Computed values

According to CCSD(T)//ωB97X-D3(BJ), the gas-phase dissociative electron attachment e⁻ + MeCN → CMe⁻ + N (parent molecule: acetonitrile) (remark: not checked against measurements) has an E_th (thermochemical, 0 K) of 8.63 eV. According to r²SCAN-D4//ωB97X-D3(BJ), the gas-phase dissociative ionization e⁻ + YH(NHMe)2 → Y(NHMe)2⁺ + H + 2 e⁻ (remark: not checked against measurements) has an E_th (thermochemical, 0 K) of 8.16 eV. At the ωB97M-V//ωB97X-D3(BJ) level, the gas-phase dissociative electron attachment e⁻ + AlH2(vinyl) → AlH(vinyl) + H⁻ (remark: not checked against measurements) shows an E_th (thermochemical, 0 K) of 2.93 eV. At the B2GP-PLYP-D3(BJ)//ωB97X-D3(BJ) level, the gas-phase dissociative ionization e⁻ + SiCl3(OtBu) → SiCl3⁺ + OtBu + 2 e⁻ (remark: not checked against measurements) shows an E_th (thermochemical, 0 K) of 12.96 eV. According to ωB97M-V//ωB97X-D3(BJ), e + IrHCl₃ → Cl + IrHCl₂+ + 2e (dissociative ionization, gas phase) (remark: not checked against measurements) has an E_th (thermochemical, 0 K) of 12.10 eV. At the r²SCAN-D4//ωB97X-D3(BJ) level, the gas-phase dissociative electron attachment e⁻ + AuI2 → AuI + I⁻ (remark: not checked against measurements; includes a large, rough spin-orbit shift) shows an E_th (thermochemical, 0 K) of -0.68 eV. According to PBE0-D3(BJ)//ωB97X-D3(BJ), the gas-phase dissociative ionization e⁻ + i-C3F7 → C3F6⁺ + F + 2 e⁻ (parent molecule: heptafluoroisopropyl radical) (remark: not checked against measurements) has an E_th (thermochemical, 0 K) of 13.09 eV. According to r²SCAN-D4//ωB97X-D3(BJ), the gas-phase DEA reaction SnOI₂ + e⁻ → SnOI⁻ + I (remark: not checked against measurements) has an E_th (thermochemical, 0 K) of -1.41 eV. At the B2GP-PLYP-D3(BJ)//ωB97X-D3(BJ) level, the gas-phase dissociative electron attachment e⁻ + TiCl3(SMe) → TiCl3 + SMe⁻ (remark: not checked against measurements) shows an E_th (thermochemical, 0 K) of 1.22 eV. At the CCSD(T)//ωB97X-D3(BJ) level, the gas-phase dissociative electron attachment e⁻ + TaO(OMe) → Ta(OMe)⁻ + O (remark: not checked against measurements) shows an E_th (thermochemical, 0 K) of 7.87 eV. According to B2GP-PLYP-D3(BJ)//ωB97X-D3(BJ), e + YCl₂(NCO) → Cl + YCl(NCO)+ + 2e (dissociative ionization, gas phase) (remark: not checked against measurements) has an E_th (thermochemical, 0 K) of 11.74 eV. At the B2GP-PLYP-D3(BJ)//ωB97X-D3(BJ) level, ion-pair production in the gas phase (e + BH(NH₂) → B(NH₂)⁺ + H⁻ + e) (remark: not checked against measurements) shows an E_th (thermochemical, 0 K) of 11.35 eV. According to ωB97M-V//ωB97X-D3(BJ), the gas-phase ion-pair formation e⁻ + CoCl2(NCMe) → CoCl(NCMe)⁺ + Cl⁻ + e⁻ (NCMe: acetonitrile) (remark: not checked against measurements) has an E_th (thermochemical, 0 K) of 7.02 eV. At the ωB97M-V//ωB97X-D3(BJ) level, the gas-phase ion-pair formation e⁻ + GaHEt2 → GaEt2⁺ + H⁻ + e⁻ (remark: not checked against measurements) shows an E_th (thermochemical, 0 K) of 8.39 eV. At the PBE0-D3(BJ)//ωB97X-D3(BJ) level, the gas-phase ion-pair formation e⁻ + SiCl3(dmae) → SiCl2(dmae)⁺ + Cl⁻ + e⁻ (dmae: 2-dimethylaminoethoxo) (remark: not checked against measurements) shows an E_th (thermochemical, 0 K) of 5.76 eV. According to r²SCAN-D4//ωB97X-D3(BJ), ion-pair production in the gas phase (e + WCl₂(NH₂) → WCl₂⁺ + NH₂⁻ + e) (remark: not checked against measurements) has an E_th (thermochemical, 0 K) of 11.59 eV. At the r²SCAN-D4//ωB97X-D3(BJ) level, the gas-phase dissociative ionization e⁻ + Mo(PhEt) → Mo⁺ + PhEt + 2 e⁻ (PhEt: ethylbenzene) (remark: not checked against measurements) shows an E_th (thermochemical, 0 K) of 8.21 eV. At the r²SCAN-D4//ωB97X-D3(BJ) level, the dissociative (e,2e) reaction of gas-phase InI₃ leading to neutral InI₂ and the I⁺ ion (remark: not checked against measurements) shows an E_th (thermochemical, 0 K) of 12.87 eV. According to ωB97M-V//ωB97X-D3(BJ), the gas-phase dissociative electron attachment e⁻ + GaMe2(NC4H8) → GaMe(NC4H8)⁻ + CH3 (ligand: pyrrolidino) (remark: not checked against measurements) has an E_th (thermochemical, 0 K) of 1.99 eV. According to B2GP-PLYP-D3(BJ)//ωB97X-D3(BJ), the gas-phase dissociative ionization e⁻ + YCl2(OMe) → YCl(OMe) + Cl⁺ + 2 e⁻ (remark: not checked against measurements) has an E_th (thermochemical, 0 K) of 18.13 eV. According to CCSD(T)//ωB97X-D3(BJ), the gas-phase dissociative ionization e⁻ + GeH3Ph → GeH2Ph + H⁺ + 2 e⁻ (remark: not checked against measurements) has an E_th (thermochemical, 0 K) of 17.14 eV. According to PBE0-D3(BJ)//ωB97X-D3(BJ), the gas-phase dissociative ionization e⁻ + Hf(NMe2)3 → Hf(NMe2)2⁺ + NMe2 + 2 e⁻ (remark: not checked against measurements) has an E_th (thermochemical, 0 K) of 9.36 eV. According to r²SCAN-D4//ωB97X-D3(BJ), the gas-phase ion-pair formation e⁻ + AlMe(iBu) → AlMe⁺ + iBu⁻ + e⁻ (remark: not checked against measurements) has an E_th (thermochemical, 0 K) of 9.46 eV. At the r²SCAN-D4//ωB97X-D3(BJ) level, the gas-phase dissociative ionization e⁻ + NbO(OH)3 → Nb(OH)3 + O⁺ + 2 e⁻ (remark: not checked against measurements; a ground state's spin is unsure) shows an E_th (thermochemical, 0 K) of 21.95 eV. At the CCSD(T)//ωB97X-D3(BJ) level, the gas-phase ion-pair formation e⁻ + FeOF2 → FeF2⁺ + O⁻ + e⁻ (remark: not checked against measurements; some of this molecule's thresholds have a large triples correction) shows an E_th (thermochemical, 0 K) of 11.72 eV. At the ωB97M-V//ωB97X-D3(BJ) level, the gas-phase ion-pair formation e⁻ + TaCl2I → TaCl2⁺ + I⁻ + e⁻ (remark: not checked against measurements; a ground state's spin is unsure) shows an E_th (thermochemical, 0 K) of 8.07 eV. According to ωB97M-V//ωB97X-D3(BJ), e + BiOF → F + BiO+ + 2e (dissociative ionization, gas phase) (remark: not checked against measurements) has an E_th (thermochemical, 0 K) of 12.14 eV. According to ωB97M-V//ωB97X-D3(BJ), the gas-phase dissociative ionization e⁻ + RuCp(SiH3)(CO)2 → RuCp(SiH3)(CO)⁺ + CO + 2 e⁻ (remark: not checked against measurements) has an E_th (thermochemical, 0 K) of 8.99 eV. According to ωB97M-V//ωB97X-D3(BJ), the gas-phase dissociative electron attachment e⁻ + GeMe3(SiCl3) → GeMe3 + SiCl3⁻ (remark: not checked against measurements) has an E_th (thermochemical, 0 K) of 0.35 eV. According to ωB97M-V//ωB97X-D3(BJ), the gas-phase dissociative electron attachment e⁻ + SiCl(NMe2)2 → Si(NMe2)2 + Cl⁻ (remark: not checked against measurements) has an E_th (thermochemical, 0 K) of -0.78 eV. According to B2GP-PLYP-D3(BJ)//ωB97X-D3(BJ), the dissociative (e,2e) ionization of gas-phase GeH₂(OH) to OH⁺ and neutral GeH₂ (remark: not checked against measurements) has an E_th (thermochemical, 0 K) of 16.12 eV. At the CCSD(T)//ωB97X-D3(BJ) level, the gas-phase DEA reaction SeCl(NH₂) + e⁻ → Se(NH₂) + Cl⁻ (remark: not checked against measurements) shows an E_th (thermochemical, 0 K) of -0.98 eV.